* ordered W0.5Mo0.5 (space group #65), (100) surface, 11.0 Å thin film: MACE-MPA-0 (machine-learned potential) surface energy 3.65 J/m2
* ilmenite-type LiNbO3 (space group #148), (11-20) surface, 7.8 Å thin film: SevenNet-l3i5 (machine-learned potential) surface energy 0.79 J/m2
* BaPd2SbBi (space group #25), (010) surface, 17.1 Å thin film: DFT-PBE surface energy 0.56 J/m2
* Mn3Sn (space group #194), (0001) surface, 8.5 Å thin film: CHGNet 0.3.0 (machine-learned potential) surface energy 1.10 J/m2
* FeB-type TiSi, (001) surface, 9.9 Å thin film: DFT-PBEsol (remark: doubtful: it includes the strain energy of another functional's geometry) surface energy 2.70 J/m2
* La2NiSi3 (space group #187), (11-20) surface, 4.0 Å thin film: SevenNet-l3i5 (machine-learned potential) surface energy 1.03 J/m2
* V2RhCoGe2 (space group #31), (100) surface, 5.6 Å thin film: DFT-PBE (remark: doubtful: it includes the strain energy of another functional's geometry) surface energy 1.80 J/m2
* RuIn3 (space group #136), (001) surface, 10.9 Å thin film: DFT-PBE (remark: doubtful: it includes the strain energy of another functional's geometry) surface energy 1.30 J/m2
* CoCuSi2 (space group Pmc21), (010) surface, 5.7 Å film: WC (remark: doubtful: it includes the strain energy of another functional's geometry) surface energy 2.01 J/m2
* Ga2AlAs3 (space group #44), (010) surface, 12.1 Å thin film: DFT (LDA) (remark: doubtful: it includes the strain energy of another functional's geometry) surface energy 0.80 J/m2
* TiMo (space group #65), (100) surface, 9.5 Å thin film: DFT-PBE surface energy 2.43 J/m2
* AlGaN2 (space group P3m1), (11-20) surface, 4.7 Å film: PET-OMat-S (machine-learned potential) surface energy 2.02 J/m2